When AgLi5H4At2 in C222, No. 21 is calculated with GGA-PBEsol, the heat of formation is -0.48 eV/atom.